DFT results

InGaZnO4 in No. 10, Li_{Zn}-Si_{Ga}, Ga and Zn ordered in rows, charge +1, spin 1/2, about C1 symmetry, nucleus: O with 2 Ga at 1.86 to 2.08 Å and 2 Zn at 2.04 to 2.05 Å, 2.68 Å from the atom with the most spin
functional: r2SCAN on HSE06 geometries
remark: in a test radical the isotropic part was over 25% off the all-electron value
isotropic ¹⁷O hyperfine constant A_iso: -3.32 MHz
anisotropic ¹⁷O hyperfine coupling constant b (A∥ = a + 2b): -8.98 MHz